cristobalite-like GeSe2 [I-42d], Rh on Ge's site by DD-RSH-CAM => full width at half maximum of the emission band at 300 K for electron capture at charge 0 0.33 eV
zircon (ZrSiO4), point defect Pt_Si by DD-RSH-CAM => full width at half maximum of the emission band at 300 K for electron capture at charge 0 0.88 eV
WO3 [P21/c], Ir on W's site by DFT-HSE06 => full width at half maximum of the emission band at 300 K for electron capture at charge 0 0.63 eV
Si2CN4 [Aea2], vanadium (V, which isn't a vacancy) on C's site by DD-RSH-CAM (remark: a charge may not be stable; this method missed its lab check on levels) => emission bandwidth at 300 K for hole capture by a center of charge -1 1.06 eV
ordered In0.5Al0.5P [P-4m2], point defect Cr_Al by DFT-HSE06 (remark: this method missed its lab check on levels) => full width at half maximum of the emission band at 300 K for electron capture at charge 0 0.28 eV
zinc-blende ZnS, point defect Fe_Zn by DFT-HSE06 (remark: this method missed its lab check on levels) => full width at half maximum of the emission band at 300 K for electron capture at charge +1 0.34 eV
ordered AlSb0.5As0.5 [P-4m2], point defect Ca_Al, chemically ordered alloy by DFT-HSE06 (remark: not converged with the cell's size; a lower state may be missing; not checked against measurements) => full width at half maximum of the emission band at 300 K for electron capture at charge 0 0.28 eV
ordered Hf0.5Zr0.5O2 [P-1], point defect Co_Hf, chemically ordered alloy by DD-RSH-CAM (remark: this method missed its lab check on levels) => full width at half maximum of the emission band at 300 K for electron capture at charge -1 0.74 eV
ordered Mg0.5Zn0.5O [Pmc2_1], point defect Fe_Mg, chemically ordered alloy by DD-RSH-CAM (remark: this method missed its lab check on levels) => emission bandwidth at 300 K for hole capture by a center of charge 0 0.76 eV
rhombohedral BaTiO3, point defect Ni_Ba by DD-RSH-CAM (remark: this method missed its lab check on levels) => full width at half maximum of the emission band at 300 K for electron capture at charge +1 0.78 eV
trigonal YOF, point defect Ar_i by DFT-HSE06 (remark: a lower state may be missing; the carriers may be the host's own; a charge may not be stable; this method missed its lab check on levels) => full width at half maximum of the emission band at 300 K for electron capture at charge +1 0.69 eV
yttrium aluminum garnet (Y3Al5O12), point defect Fe_i by DD-RSH-CAM (remark: a lower state may be missing; this method missed its lab check on levels) => full width at half maximum of the emission band at 300 K for electron capture at charge +3 0.79 eV